First-principles data

rutile polymorph of TiO2, (001) film at +1% biaxial strain, space group I212121, the ideal rutile cell's axes a ≤ b, single domain at 0 K and fixed strain / r²SCAN+rVV10 with PBEsol's Born charges and ε∞ (remark: this method missed its lab check; its symmetry isn't settled; undoped rutile TiO2 comes out much too soft) / permittivity between fields of ±1 MV/cm (normal to the film): 363 / polarization induced by 1 MV/cm (normal to the film): 32.05 μC/cm² / energy density stored at 1 MV/cm (normal to the film): 13.28 J/cm³